First-principles data

Q: What does hybrid DFT (HSE06) give for delafossite CuInO<sub>2</sub> (uniaxial [0001] strain of -0.5%)?
A: The calculated smallest direct gap is 2.647 eV.